## Ti2GeSi3 (space group Pmm2), (110) surface, 4.5 Å film
HSE06 results
electronic density of states near the Fermi level (within about 0.2 eV): 0.345 states/eV per atom

## rhombohedral indium sesquioxide, (0001) slab, 4.9 Å slab
LAK results
valence band maximum below the vacuum level: 5.7 eV
experiment: In2O3 (Ia-3): ionisation energy 8.15 eV

## AgBr2Cu2I2 (space group Cmm2)
BLYP results
electronic density of states near the Fermi level (within about 0.4 eV): 0.794 states/eV per atom

## Bi4MgO8 (space group P-1), fluorine incorporated on the oxygen sublattice (next to 3 Bi), substitution level 1/16
r²SCAN results
substitution energy E_sub: -1.7 eV

## GaPdSrZn (space group R3m), neutral missing strontium atom, supercell size: 32 atoms
HSE06 results
electronic density of states near the Fermi level (within about 0.4 eV): 0.392 states/eV per atom

## CoFeIn2Ti4 (space group P-1)
PBEsol results
electronic density of states near the Fermi level (within about 0.4 eV): 0.880 states/eV per atom
formation energy referenced to the C2/m phases of Ti2CoIn and Ti2FeIn: 2.322 meV atom⁻¹

## Ba2Li2S5Th (space group C2/m)
HSE06 results
calculated direct band gap: 3.046 eV

## Fe5Pt3 (space group Cmmm), copper incorporated on the platinum sublattice (next to 8 Fe and 4 Pt), substitution level 1/12
r²SCAN results
electronic density of states near the Fermi level (within about 0.4 eV): 0.631 states/eV per atom
electron spin polarization in an energy window around EF: -58.03 %
total magnetization of the cell: 64.76 μB
largest atomic spin magnetic moment: 3.187 μB

## Au4Ba3, film with its surfaces parallel to the (010) planes, thickness ≈ 12 Å
PBEsol results
electronic density of states near the Fermi level (within about 0.2 eV): 0.545 states/eV per atom

## carbon nitride imide (HC2N3), neutral missing hydrogen atom, supercell size: 48 atoms
optB86b-vdW results
total magnetization of the cell: 1 μB
largest atomic spin magnetic moment: 0.482 μB

## Mg3Cd3S4Te2 (space group P3m1), As substituting for Te (next to 3 Cd and 1 Mg), 1 in 8
r2SCAN+D3(BJ) results
substitution energy E_sub: 1.1 eV

## Mg2HfGa5 (space group C2/m), Sn substituting for Ga (next to 8 Ga and 4 Hf), 1 in 20
LDA (VWN) results
electronic density of states near the Fermi level (within about 0.4 eV): 0.400 states/eV per atom

## Mo3Sb2V3 (space group R32), tungsten incorporated on the molybdenum sublattice, substitution level 1/12
HSE06 results
electronic density of states near the Fermi level (within about 0.4 eV): 0.497 states/eV per atom

## Fe2MnNi3 (space group P4/nmm)
MEAM (force field) results
remark: without LO-TO splitting
ω_max(Γ): 270 cm⁻¹

## AgF2Na (space group C2/m), (100) slab, 13.6 Å slab
HSEsol results
calculated E_gap: 3.6 eV

## C2HfN5Zr6 (space group Imm2), oxygen incorporated on the nitrogen sublattice (site 4 of 5), substitution level 1/10
HSE06 results
substitution energy E_sub: -1.5 eV

## Ni (nickel) (space group Fm-3m), substitutional tin, substitution level 1/27
HSE06 results
remark: doubtful: the cells may be in different spin or electronic states, so their differences needn't come from the stated change
substitution energy E_sub: -2.9 eV

## Tl2CO3 (thallous carbonate) (space group C2/m), (001) slab, 12.8 Å slab
r²SCAN results
calculated direct band gap: 3.347 eV

## Al7As6B2InN4 (space group Pm)
PBEsol results
electronic density of states near the Fermi level (within about 0.4 eV): 0.194 states/eV per atom

## Mn2IrCo2PtAl2 (space group P-4m2)
LDA results
electronic density of states near the Fermi level (within about 0.4 eV): 0.464 states/eV per atom
electron spin polarization in an energy window around EF: 53.31 %
largest atomic spin magnetic moment: 3.189 μB

## Au2Ca6Cu10Ga9Mg3 (space group C222), near configuration
HSE06 results
electronic density of states near the Fermi level (within about 0.4 eV): 0.374 states/eV per atom

## Al3As2Sb (space group P6_3mc), (10-10) slab, 10.7 Å slab
HSE12s results
valence band maximum below the vacuum level: 5.2 eV

## MgBeZn2Te4 (space group P3m1)
r²SCAN results
formation energy: -0.6 eV atom⁻¹

## AlLa6Sb2 (space group P-62m), (10-10) slab, 7.3 Å slab
r2SCAN+D3(BJ) results
work function φ: 2.6 eV

## CoCu2Sc3 (space group Cmmm), (010) slab, 13.4 Å slab
PBEsol results
net magnetization: 0.0 μ_B/atom

## B2Hf3 (space group P4/mbm)
PBEsol results
atomic volume: 14 Å³/atom

## AuO2Rb5Te (space group P4/mmm)
r²SCAN results
remark: doubtful
directional harmonic mean hole mass ⟨1/mh*⟩⁻¹: 2.216 m_e

## CoInSc3 (space group P6_3/mmc)
r²SCAN results
formation energy: -0.3 eV atom⁻¹

## PdPt7 (space group Fm-3m)
MS-B86bl results
electronic density of states near the Fermi level (within about 0.4 eV): 1.519 states/eV per atom

## AlAs2In5P4 (space group Pm), tin incorporated on the aluminum sublattice, substitution level 1/4
HSE06 results
calculated largest gap near EF: 1.073 eV
calculated gap between the highest occupied and lowest unoccupied levels: 0.000 eV

## Al4As8GaIn3 (space group Cm), silicon incorporated on the indium sublattice (site 3 of 3), substitution level 1/6
HSE06 results
remark: doubtful
calculated largest gap near EF: 0.976 eV
total magnetization of the cell: 0.000 μB
largest atomic spin magnetic moment: 0.000 μB

## CsFeGaF6 (space group P312), (11-20) surface, 10.8 Å film
HISS results
largest atomic spin magnetic moment: 3.630 μB